* α-Al2O3 (R-3c), Cr on Al's site, net spin 1 μB at charge +2 and 2 μB at charge +1: HISS (remark: such values missed their lab check) vertical optical emission energy, conduction band to defect, charge +2 before capture 7.79 eV, vertical optical transition energy for hole ionization at q = +2 1.65 eV
* monoclinic hafnium(IV) oxide, Ta at an interstitial site, charge -1, atom: Ta with 6 O at 2.09 to 2.34 Å and 4 Hf at 2.61 to 2.85 Å, part of the defect: HSE06 ΔSCF on r²SCAN geometries (remark: such values missed their lab check, which had only other elements; the frozen core may make Ta's shifts 10 to 20% too large) ΔE$_{B}$(Ta 4f) relative to Ta_Hf (q = +1) -6.33 eV
* bare (110) face of molybdenum, reaction [C6H5N]H* + Mo(NMe2)4 → [C6H5N]Mo(NMe2)3* + HNMe2 (Mo(NMe2)4 = tetrakis(dimethylamido)molybdenum) at a full inhibitor layer of aniline (bound by aniline → C6H6N* + ½ H2; 2.6 per nm²), 1.54 nm² cell: r²SCAN+rVV10 Bader charge on the reacting H atom in the transition state 0.48 e, Bader charge on the reacting Mo atom in the transition state 2.11 e
* gas-phase reaction TiBr(NMe2)3 → TiBr(NMe2)2 + NMe2: PBE0-D3(BJ) (remark: not checked against measurements) reaction enthalpy for bond cleavage at 298 K 317.0 kJ mol⁻¹, ΔS(298 K, 1 bar) for the reaction 212 J/(mol K)
* HfAl$_{2}$O$_{5}$ (amorphous), reaction Al-O + H2O → Al-OH + H-O of one molecule with one Al-O bond, at one 1.71 Å bond picked for a low transition state, with the attacked Al bonded to 4 O, and the leaving O to 2 Al and 1 Hf at angles of 123° and 128° to the bond: PBE0-D3(BJ) on r²SCAN+rVV10 geometries (remark: a learned potential made the glass; the attacked bond doesn't fully break) calculated E$_{g}$(Γ) at the transition state 6.71 eV, calculated supercell band gap at Γ in the product state 6.69 eV
* bare (110) face of tungsten, reaction Ru(dmpd)2 → C14H21Ru* + H* (by C-H scission; Ru(dmpd)2 = bis(2,4-dimethylpentadienyl)ruthenium), 1.13 nm² cell: optB88-vdW//r²SCAN+rVV10 (remark: r2SCAN+rVV10 missed its lab check on barriers; crowded by its periodic images; the adsorbed molecule has a nearly broken bond) barrier height measured from the adsorbed state 0.50 eV
* free-standing (110) slab of polar orthorhombic (Pca21) Hf$_{0.5}$Zr$_{0.5}$O$_{2}$ with 8 cation layers, polar axis c, Hf and Zr in alternate planes, with 1 H2O taken up on each face per 37 Å² cell: PBEsol on r²SCAN+rVV10 geometries (remark: the same calculation in r2SCAN+rVV10 missed its lab check) surface energy per unit area (mean of both faces, relative to the crystal and free H2O at 0 K) 0.7 J/m2, average adsorption energy E$_{ads}$ per H$_{2}$O molecule, referenced to the clean slab (negative if favourable) -1.977 eV
* MFM capacitor at V = 0 (film: Pca21 Hf$_{0.5}$Zr$_{0.5}$O$_{2}$ (001), both electrodes: TiN (111) with Ti termination), 8 cation planes thick, ordered alloy, rock-salt TiN strained to fit the film, abrupt single-domain model, polarization counted from cubic fluorite, with 1/2 N added for each outermost cation at its top interface, polarized toward the top interface, at the interface that the polarization points toward: r²SCAN+rVV10 (remark: not checked against measurements; the film reconstructed here) greatest out-of-plane protrusion of the film's O atoms past its interfacial cation layer 1.52 Å
* tetragonal CaPd$_{2}$Ge$_{2}$ (#139), r2SCAN structure: HSE06 + Boltzmann transport with a constant mean free path (remark: not checked against measurements) three-axis-averaged transverse orbital Δρ/ρ(0) at Bℓ = 100 T nm (ℓ the mean free path) 1.2 %, three-axis-averaged transverse orbital Δρ/ρ(0) at Bℓ = 1000 T nm (ℓ the mean free path) 35 %, orbital Δρ$_{∥}$/ρ$_{0}$ averaged over three axes at Bℓ = 100 T·nm 0.68 %, orbital Δρ$_{∥}$/ρ$_{0}$ averaged over three axes at Bℓ = 1000 T·nm 18 %
* amorphous indium gallium zinc oxide with an atomic ratio of In:Ga:Zn = 4:2:3, O atom (of a hydroxyl; neighbours Zn at 1.98 Å (which has 5 O), In at 2.23 Å (5 O), In at 2.38 Å (6 O); H at 0.973 Å; 0.97 Å from the defect) at interstitial H (charge -1; as a hydroxyl; nearest metals Zn at 2.4 Å, In at 2.6 Å, In at 2.6 Å, In at 3.0 Å and In at 3.0 Å): HSE06 on r²SCAN geometries (remark: such values missed their lab check; a learned potential made the glass; it may ionize in a larger cell; metals trap two of the electrons, and in HSE06 such forms are almost never as stable as charge +1; includes a lasting rearrangement of the glass; the sign means little, as η is near 1) C_Q(¹⁷O) -6.01 MHz, electric-field-gradient (EFG) asymmetry η 0.95
* (001) MgO/CaO superlattice in the rock-salt structure, 3 and 1 cation planes in turn, stress-free, space group P4/mmm, pseudocubic axes a ≤ b: LDA (remark: the same calculation in PBEsol on the r2SCAN+rVV10 structure missed its lab check) ion-clamped dielectric constant in the a direction 3.46, electronic dielectric constant ε$_{∞}$ along b 3.46, ε$_{∞}$ (E ∥ c) 3.35
* bare (001) face of TiSi$_{2}$ in the C54 structure versus a-HfO$_{2}$ with an areal OH density of 6.7 nm⁻², initial uptake of tetrakis(dimethylamido)hafnium after the inhibitor acetylacetone (enol) (100 Pa; a full layer wherever it stays), precursor at 10 Pa: transition-state theory on optB88-vdW//r²SCAN+rVV10 (no better than guessing on published processes) (remark: r2SCAN+rVV10 missed its lab check on sticking probabilities; first steps on ideal surfaces, not a film's selectivity; one patch of a glass that a learned potential made; the limits are for a further step that takes 1 s or no time; the slab has a lower form; this approach missed its lab check on selectivity; uptake on HfO2 may be too low) log₁₀ of uptake rate on TiSi$_{2}$(001) over HfO$_{2}$ (lower limit, 150 °C) -10.0, log₁₀ of uptake rate on TiSi$_{2}$(001) over HfO$_{2}$ (lower limit, 250 °C) -8.2, log₁₀ of uptake rate on TiSi$_{2}$(001) over HfO$_{2}$ (lower limit, 350 °C) -7.0, upper bound of the log10 uptake-rate ratio of TiSi$_{2}$(001) to HfO$_{2}$ at 150 °C -3.9, upper bound of the log10 uptake-rate ratio of TiSi$_{2}$(001) to HfO$_{2}$ at 250 °C -0.6, upper bound of the log10 uptake-rate ratio of TiSi$_{2}$(001) to HfO$_{2}$ at 350 °C 0.2
* amorphous indium gallium zinc oxide with an atomic ratio of In:Ga:Zn = 1:1:4, In atom (bonded to 5 O; 3.60 Å from the defect) at an O vacancy holding one H (charge +1; as H on metal; the missing O was bonded to 1 Ga and 3 Zn; nearest metals Ga at 1.7 Å, Zn at 1.9 Å, Zn at 2.5 Å, Zn at 2.6 Å and Zn at 3.2 Å): LAK on r²SCAN geometries (remark: such values missed their lab check, which had only other elements; a learned potential made the glass; includes a lasting rearrangement of the glass) C_Q (e²qQ/h) of ¹¹⁵In 161 MHz
* Al(CH$_{3}$)$_{2}$Br adsorbed on an aluminum-terminated γ-TiAl(110) slab: optB88-vdW//rev-vdW-DF2 (remark: the same calculation in rev-vdW-DF2 missed its lab check) adsorption energy E$_{ads}$ (negative = bound) -1.32 eV, formation energy referenced to solid Al and gas-phase HBr, CH$_{4}$ and H$_{2}$ -1.38 eV
* the gas-phase oxidative addition IrCl(CO)3 + HCl → IrHCl2(CO)3: ωB97X-D3(BJ) q(Ir) (Hirshfeld, reactant 1) 0.00 e, length of the reacting Cl–H bond in the second reactant 1.28 Å, Cl–H Mayer bond order in the second reactant (reacting bond) 0.99, Hirshfeld charge at the Cl center of the second reactant -0.13 e
* the gas-phase ion-pair formation e⁻ + GeHF2 → GeF2⁺ + H⁻ + e⁻: ωB97M-V//ωB97X-D3(BJ) (remark: not checked against measurements) thermochemical threshold E$_{th}$(0 K) 11.70 eV